DFT results

InGaZnO4 in the amorphous phase, O atom (neighbours Zn at 2.02 Å (which has 4 O), In at 2.11 Å (5 O), In at 2.12 Å (5 O), In at 2.27 Å (5 O); 2.54 Å from the defect) at an O vacancy (charge +2; the missing O was bonded to 3 In; nearest metals In at 2.1 Å, In at 2.2 Å, In at 2.2 Å, Zn at 3.0 Å and In at 3.2 Å), 1 eV broadening applied, energy calibrant: measured ZnO peak | r2SCAN with a full core hole (remark: not checked against measurements; a learned potential made the glass) | oxygen K-edge photoabsorption cross section at peak 1 of 3 0.95 Mb | O K-edge absorption cross section at the 2nd of 3 peaks 1.03 Mb | O K-edge NEXAFS cross section at the 3rd of 3 maxima 0.50 Mb